γ-InSe, C interstitial (Cᵢ) / HSE / dNN(C–Se) at q = +1: 1.76 angstrom / dNN(C–Se) at q = -1: 1.85 angstrom
SiMe3(NMe2) adsorbed on bare Si(111), with adatoms and rest atoms (2×2), coverage 0.65 per nm², intact / r2SCAN+rVV10 / shortest N_ads–Si_surf bond distance: 1.96 angstrom / largest Δd(Si-N) on adsorption: 0.126 angstrom / largest Δd(C-N) on adsorption: 0.044 angstrom / largest Δd(Si-C) on adsorption: -0.016 angstrom
amorphous In-Ga-Zn oxide (In:Ga:Zn = 1:2:1), O atom (bonded to 1 In, 1 Ga and 1 Zn; 2.68 Å from the defect) at an O vacancy (charge +2; the missing O was bonded to 1 In, 1 Ga and 1 Zn; nearest metals In at 2.1 Å, Zn at 2.3 Å, Ga at 2.6 Å, Ga at 3.7 Å and Ga at 3.9 Å) / LAK on r2SCAN geometries (remark: such values missed their lab check; a learned potential made the glass) / ¹⁷O quadrupolar coupling constant C_Q: 4.81 MHz
normal-density SiO₂ continuous random network generated by bond switching, reaction Si-O + H2 → Si-H + H-O of one molecule with one Si-O bond, at one 1.64 Å bond picked for a low product, with the attacked Si bonded to 4 O, and the leaving O to 2 Si at an angle of 143° to the bond / rev-vdW-DF2 on r2SCAN+rVV10 geometries (remark: barely checked against measurements; the glass is a bond-switching model; probably about 0.2 eV too low, to judge by coupled cluster on molecules) / reaction barrier measured from the free molecule and the empty glass: 2.07 eV / ETS − E(lowest state of the molecule beside the bond): 2.20 eV
reaction Hf(N(CH₃)₂)4(g) + SiHCl₃(g) → Hf(N(CH₃)₂)3(SiCl₃)(g) + HN(CH₃)₂(g) / r2SCAN-D4//ωB97X-D3(BJ) (remark: not checked against measurements) / ΔH_rxn at 298 K: 45.6 kJ/mol
gaseous PCl3, name: phosphorus trichloride / G0W0@ωB97X-D3(BJ)//ωB97X-D3(BJ) (remark: not checked against measurements) / binding energy of occupied level 8 counted down from the HOMO, degenerate levels counted once: 25.7 eV / binding energy of occupied level 9 counted down from the HOMO, degenerate levels counted once: 27.6 eV
3R-MoS₂ [R3m], substitutional Br impurity at the S site (Br_S), on the 3a site with 3 Mo neighbours at a mean 2.40 Å / r2SCAN+rVV10 with HSE06 band edges (remark: this method missed its lab check) / (+/0) thermodynamic transition level above the valence band edge: 0.97 eV / (+/0) thermodynamic transition level below the conduction band edge: 0.46 eV
ordered In₀.₂₅Al₀.₇₅As [P4̄3m], substitutional Cu impurity at the Al site (Cu_Al), an ordered alloy / HSE / dNN(Cu–As) at q = 0: 2.42 angstrom / Δr(Cu) from the lattice site, q = 0: 0.03 angstrom / dNN(Cu–As) at q = -1: 2.42 angstrom / Δr(Cu) from the lattice site, q = -1: 0.01 angstrom / dNN(Cu–As) at q = -2: 2.41 angstrom / Δr(Cu) from the lattice site, q = -2: 0.01 angstrom
the aqueous cleavage of the Si-N bond of SiF3-NHSi(NH2)3 (a cluster model of silicon nitride) by HF with H3O⁺, 3 further explicit waters, etchant at 1 mol/L, its parts already together, associative path / PBE0-D3(BJ)/SMD//B3LYP-D4 (remark: this method missed its lab check; in ωB97M-V/SMD it lies below a neighboring minimum, so is no barrier from that side) / free energy of the H-transfer transition state TS4 relative to the isolated reactants at 25 °C: -84.6 kJ/mol
O vacancy near the interface of orthorhombic HfO₂(100) on amorphous SiO₂, 4.5 Å into the orthorhombic HfO2 from interface 2, at a site bonded to 3 Hf / HISS (remark: one site in one model; a metastable level in HSE06; the same calculation in HSE06 missed its lab check) / ε(0/-1) above the valence band of orthorhombic-phase HfO₂: 6.11 eV / ε(-1/-2) above the valence band of orthorhombic-phase HfO₂: 6.13 eV
CoSi₂ [Fm3̄m], Ga interstitial (Gaᵢ) / RPBE on r2SCAN geometries (remark: not checked against measurements; a lower, disordered structure isn't counted; it pushes an atom of Co off its site) / solution energy of Ga relative to bulk Ga: 1.73 eV
Zn₂SnO₄ (P₄₁₂₂) doped with Sb on 3.12% of the Zn sites (7.7×10²⁰ cm⁻³), periodic array of neutral dopants, site beside 4 O, at the undoped r2SCAN lattice, site symmetry 2, no spin-orbit coupling / TASK on r2SCAN geometries (remark: not checked against measurements) / Fermi energy referenced to the CBM (RBA, dopant-free host, same electron density): 0.888 eV / N(EF) of the undoped host with rigid bands filled to the same electron concentration: 1.6e+21 per eV per cm³
the gas-phase protolysis Ru(NH2)2Cl2 + NH3 → Ru(NH2)3Cl + HCl / PBE0-D3(BJ)//ωB97X-D3(BJ) (remark: the same calculation in ωB97M-V missed its lab check on transition metals' reaction enthalpies) / ΔH_rxn at 298 K: 46.2 kJ/mol
Nb adatom on Ni(111) / RPBE / minimum adatom–Ni distance at the TS of the lowest-barrier hop: 2.23 angstrom / zTS − z_top(clean) for the lowest-barrier hop: 1.68 angstrom / Bader partial charge at the lowest-barrier hop's transition state: 0.83 e / abs(μ_spin) on the adatom (Hirshfeld, easiest-hop saddle): 0.38 μ_B
reaction Ir(C2H4)2(acac)* → Ir(CH3C(O)CC(CH3)O)(C2H4)2* + H* on Ir(111) precovered with 5.0 C2H5 per nm², 1.61 nm² cell, acac: acetylacetonate / r2SCAN+rVV10//rev-vdW-DF2 (remark: the same calculation in rev-vdW-DF2 missed its lab check on clean surfaces' barriers; the barrier may be far too high, as the top wasn't joined to the reactant; no saddle, as the path falls straight to the products) / forward barrier on the proposed reaction coordinate, measured from the adsorbed reactant: 1.94 eV
protonolysis reaction SiHI₂N(CH₃)₂(g) + HI(g) → SiI₃N(CH₃)₂(g) + H₂(g) / PW6B95-D3(BJ)//ωB97X-D3(BJ) / ΔH_rxn at 298 K: -65.7 kJ/mol
reaction Cu(hfac)2* → Cu(CF3C(O)CC(CF3)O)(hfac)* + H* on Al-terminated θ-CuAl2(001) precovered with 1.6 CH3CH(CH2)CH3 per nm², 1.83 nm² cell, hfac: hexafluoroacetylacetonate / harmonic transition-state theory on RPBE//rev-vdW-DF2 (remark: the surface itself rearranges; an adsorbed state may be short-lived; it may split as it lands; the layer has a lower arrangement that the search missed; the layer rearranges into a lower form than its reference; may be too fast, as any rise to the separated fragments isn't counted) / log10(kf/s⁻¹) at 200 °C: -9.6 / log10(kf/s⁻¹) at 300 °C: -5.7 / log10(kf/s⁻¹) at 400 °C: -2.9
interstitial Ir in amorphous Y₂Si₂O₇, charge 0, mean over cells' lowest sites / r2SCAN+rVV10 on r2SCAN geometries (remark: not checked against measurements; a learned potential made the glass; the glass settled further in some cells) / solution energy relative to bulk Ir: 3.89 eV / incorporation energy relative to an isolated Ir atom: -3.68 eV
CuCl(110) facet, reaction Cu* + Cl* + iPrOH(g) → Cu(OiPr)* + HCl(g) at a top Cu atom (originally bonded to 3 Cl), 1.60 nm² cell / ωB97M-V//r2SCAN+rVV10 (remark: not checked against measurements; the whole slab distorted, so it may not be the real surface) / reaction energy for uptake of the ligand: 0.81 eV
aqueous oxidation of the Si-H bond of SiH₂(NH₂)-H (a cluster model of hydrogen-rich nitride or polysilazane) by HO₂⁻, 3 further explicit waters, etchant at 1 mol/L, multistep oxidation / ωB97M-V/SMD//B3LYP-D4 (remark: this method missed its lab check; the change with temperature is unreliable; probably overstates the barrier, as another protonated group would leave first; probably too high, as this functional overestimates saddles with a long O-O bond) / ΔG‡ at 80 °C (maximum rise in G from the reactants or any prior minimum): 76.1 kJ/mol / log10 of the per-bond transition state theory rate in s⁻¹ at 80 °C in 1 M etchant: 1.6
amorphous HfO₂ with 6.7 F/nm², ligand transfer F* + SiCl(CH3)3 → Cl* + SiF(CH3)3, which hands Cl to a top Hf atom (originally bonded to 5 F and 1 O), 1.19 nm² cell / r2SCAN+rVV10 (remark: this method missed its lab check on barriers; a more strongly bound state lies off this path; one patch of a glass that a learned potential made; the barrier may be largely the molecule's release from another site; the surface is metastable, as it has a lower form) / highest overall barrier between any state and a later state, with the desorption step counted: 1.01 eV
NH₂/NH-terminated a-Si₃N₄ (4.3 NH₂ nm⁻², 4.3 NH nm⁻²), etch step (*N)3SiF + HCl(g) → (*N)2SiClF + *NH (HCl breaking the Si-N back bond), at the Si that starts bonded to F at 1.61, N at 1.74, N at 1.74 and N at 1.75 Å, whose 1.74 Å bond breaks, 1.16 nm² cell / HSE06-D3(BJ)//r2SCAN+rVV10 with a ωB97M-V cluster correction (remark: r2SCAN+rVV10 missed its lab check on barriers; a higher saddle may lie on the way; a proton is already shared or passed in the adsorbed state; its edge-sharing tetrahedra may be unusually reactive; one patch of a glass that a learned potential made; one site of one small amorphous model; the saddle covers only a later part of the step; the surface is metastable, as it has a lower form) / Ea (from the adsorbed state): 2.31 eV
wurtzite AlN [P63mc], Si on Al's site next to a vacancy of N, charge -3, spin 1/2, about Cs symmetry, nucleus: N with 3 Al at 1.80 to 1.82 Å, 2.66 Å from the atom with the most spin, mean of 2 alike / r2SCAN on HSE06 geometries (remark: in a test radical the isotropic part was over 25% off the all-electron value) / isotropic ¹⁴N hfcc: 30.1 MHz / nitrogen-14 anisotropic hyperfine parameter (A∥ − a)/2: 4.69 MHz
bilayer of GaSe-type In2SSe (Se-In-In-S from the bottom) on GaSe-type In2SSe (S-In-In-Se from the bottom) in AbbA AccA stacking, sites lettered from the bottom, anions in capitals / LDA (remark: not checked against measurements) / ΔE relative to AbbA BaaB stacking: 70.27 meV per unit cell / perpendicular distance between facing atomic planes of neighbouring layers: 3.667 angstrom